Computed values

With ωB97M-V//PBE0-D3(BJ), we obtain for the gas-phase reaction MoF5 → MoF4 + F a BDE_298 of 386.5 kJ/mol, a reaction Gibbs free energy at 298 K and 1 bar of 345 kJ/mol, a reaction Gibbs free energy at 500 K and 1 bar of 317 kJ/mol and a reaction Gibbs free energy at 700 K and 1 bar of 290 kJ/mol.
With HISS, we obtain for near-interface oxygen vacancy in a-HfO2/a-SiO2 (interface 1, depth 5.5 Å into a-HfO2, 3 hafnium neighbors) (remark: one site in one model; the same calculation in HSE06 missed its lab check) a (+1/0) charge transition level above the a-HfO2 VBM of 4.97 eV.
With r²SCAN+rVV10, we obtain for In(acac)3 adsorbed on hydroxylated wurtzite ZnO(0001), with 5.6 bridging OH per nm² (molecular adsorbate, areal density 0.69 nm⁻²) (remark: partly dissociated, with a bond stretched by over 18%; the slab has an unscreened polarization field; a bond of the surface opens) a deformation energy of the substrate of 1.50 eV, a distortion energy of the adsorbate, E_dist,ads of 2.23 eV, an interaction energy between the distorted adsorbate and distorted surface of -5.88 eV and a nonlocal dispersion component of E_ads of -1.12 eV.
With RPA+rSE@PBEsol//r²SCAN+rVV10, we obtain for EtSH adsorbed on amorphous HfO2 with 6.7 F per nm² (molecular adsorbate, areal density 0.84 nm⁻²) (remark: not checked against measurements; one small patch, and a learned potential made the glass; the surface is metastable, as it has a lower form) an adsorbate binding energy Eb (more negative = stronger binding) of -1.13 eV.
With ωB97M-V//PBE0-D3(BJ), we obtain for the gas-phase reaction CF2CCHCCF → CF2CCCCF + H a reaction enthalpy ΔrH at T = 298 K of 348.2 kJ/mol.
With B2GP-PLYP-D3(BJ)//ωB97X-D3(BJ), we obtain for the gas-phase dissociative electron attachment e⁻ + InMe3(NMe3) → InMe2(NMe3) + CH3⁻ (remark: not checked against measurements) a reaction threshold energy from thermochemistry at 0 K of 2.85 eV.
With PBEsol + Boltzmann transport with a constant relaxation time, we obtain for orthorhombic LaNiSn (space group Pnma) (r²SCAN geometry, b < c < a setting) (remark: the same calculation in r2SCAN missed its lab check on Hall coefficients for a constant mean free path) a low-field Hall coefficient R0 for H ∥ a at T = 295 K of 6.71 ×10⁻¹⁰ m³/C, a 295 K ordinary Hall coeff. (low field, B along b, − for electrons, + for holes) of 2.56 ×10⁻¹⁰ m³/C, a low-field ordinary Hall coefficient RH at 295 K for B ∥ c of 2.69 ×10⁻¹⁰ m³/C and an orientation-averaged normal Hall coefficient at 295 K (low field, negative for n-type conduction) of 3.98 ×10⁻¹⁰ m³/C.
With r²SCAN+rVV10//rev-vdW-DF2, we obtain for CH3C(O)NCH* → CH3C(O)NC* + H* on Ru(10-15) (remark: the same calculation in rev-vdW-DF2 missed its lab check) an activation barrier relative to the adsorbed reactant of 0.38 eV.